{"compound": "KCoPt3O8", "space_group": "R-3m", "method": "r2SCAN", "magnetic moment [Bohr magnetons per atom]": 0.0}
{"compound": "Fe4NbO8", "space_group": "Cc", "method": "r2SCAN+U", "remark": "the magnetic order is undecided", "magnetic moment [Bohr magnetons per atom]": 0.1}
{"compound": "Fe2WO6", "space_group": "Pbcn", "method": "r2SCAN+U", "magnetic moment [Bohr magnetons per atom]": 0.0}
{"compound": "scheelite-type AgReO4", "method": "HSE06", "magnetic moment [Bohr magnetons per atom]": 0.0}
{"compound": "cotunnite-type CdF2", "method": "HSE06", "magnetic moment [Bohr magnetons per atom]": 0.0}
{"compound": "Sr2CaF6", "space_group": "Immm, No. 71", "method": "r2SCAN0", "magnetic moment [Bohr magnetons per atom]": 0.0}
{"compound": "KLi2Bi", "space_group": "Pmmn", "method": "r2SCAN+rVV10", "magnetic moment [Bohr magnetons per atom]": 0.0}
{"compound": "La3I5", "space_group": "C2/m, No. 12", "method": "r2SCAN+rVV10", "magnetic moment [Bohr magnetons per atom]": 0.1}